S diffusion along the coincidence interface of Rh(111) with N-terminated wurtzite AlN(000-1), matched at 4:3 surface cells, rotated by 30°, AlN strained by -0.1% and -0.1% by DFT (PBEsol) (remark: the same calculation in r2SCAN missed its lab check; an idealized interface) => excess energy of S on a substitutional site over the most favorable S configuration there 0.00 eV
migration of S atoms through the bulk molybdenum lattice by RPBE (remark: the same calculation in r2SCAN missed its lab check) => excess energy of S on a substitutional site over the most favorable S configuration there 0.00 eV, energy of the S interstitial/interstitialcy relative to the lowest-energy S configuration there 2.49 eV